Simulation summary

double perovskite Sr2YSbO6 by DFT (r2SCAN) => cell volume per atom 14.1 Å³ per atom
Cr3Pd7 (C2/m, no. 12) by DFT (PBEsol) (remark: not the ground state) => magnetic moment 0.89 Bohr magnetons per atom
stannite Cu2ZnGeS4 (I-42m) by DFT (r2SCAN) => cell parameter a 5.281 Å, lattice parameter c 10.62 Å [lab value: a = 5.342 Å (reported as stannite, Cu/Zn disorder likely, X-ray diffraction)]
TaNi4P2 (P42/mnm, no. 136), (0 0 1) surface, thickness t = 7.0 Å by DFT (r2SCAN) => surface formation energy 2.15 J/m2
K3Ag3As2 (R-3m, no. 166), Ge on the As site, 1-in-8 replacement by PBEsol+D3(BJ) (remark: doubtful: the moment doesn't fit the electron count, so bands are partly filled on this k-mesh) => net spin magnetisation per cell 0.763 μ_B, max. atomic spin moment ms 0.079 μ_B
BaMg9Al3 (C2/m, no. 12), Ag on the Mg site (10-fold site), 1-in-36 replacement by HSEsol (remark: doubtful) => mean density of states in a window of roughly ±0.4 eV centred on EF 0.354 states/eV per atom
KPO2H2 (C2/c), neutral H vacancy, 24-atom cell by HLE17 => net spin magnetisation per cell 1 μ_B
Ti3TaNb2GeSi2 (Amm2) by PET-MAD-S 1.6 (machine-learned potential) => Voigt–Reuss–Hill shear modulus 87.77 GPa, modulus of elasticity (Hill average) 223.3 GPa, highest zone-center phonon frequency of the computed cell 415.7 cm^-1, mixing energy relative to Ti3Nb3GeSi2 and Ti3Ta3GeSi2 in the P-62m structure 1.081 meV/atom, Poisson's ratio (Voigt–Reuss–Hill average) 0.272, aggregate compressional wave velocity VP 6.165 km/s
stannite-type Cu2ZnSiTe4, Bi on the Te site, 1-in-16 replacement by PET-MAD-S 1.6 (machine-learned potential) => ΔE_sub 1.27 eV
Ag2TeI6 (P-31m, no. 162), two-dimensional (2D) nanosheet, 4-layer stack by DFT (r2SCAN) => electron affinity (EA) 4.42 eV
Ta5Nb3 (P4/mmm, no. 123) by DFT (PBEsol) => formation energy 0.00 eV per atom
CsRbPdSe2 (Imm2, no. 44), (1 0 0) surface, thickness t = 3.8 Å by rev-vdW-DF2 (remark: doubtful: it includes the strain energy of another functional's geometry) => surface formation energy 0.56 J/m2
U2Co2Sn (P4/mbm, no. 127) by optPBE-vdW (remark: doubtful) => cell volume per atom 18.5 Å³ per atom
Sc2GeTe4 (C2/m), Pb substituting for Ge, 1 in 5 by DFT (PBEsol) (remark: doubtful: it relaxed to a cell whose proportions differ from the given one's by over 8%) => ΔE_sub -0.34 eV
SrMgAu2Ge2 (P-3m1, no. 164) by PET-MAD-S 1.6 (machine-learned potential) => cell volume per atom 21.2 Å³ per atom
Ba3Ta2TiO9 (P-3m1), neutral Ti-on-Ta antisite, 45-atom cell, from the pure elements by r2SCAN+SOC => formation enthalpy -1.54 eV